DFT results

crystal & case & method & remark & stable charge q for E_V ≤ E_F ≤ E_C of Si [e] \\
\hline
O vacancy with added H and NH2 near the interface of SiO2 on Si(001) (model 2) & depth in Si = 0.8 Å, relative to interface 1 & TASK & one site in one model; shallow levels aren't counted; a lower structure may be missing & 0.00 \\
C replacing one Si atom near the interface of the Si₄O₅N₂/Si(001) stack after H addition & depth in Si = 3.5 Å, relative to interface 1 & r2SCAN & one site in one model; shallow levels aren't counted & 0.00 \\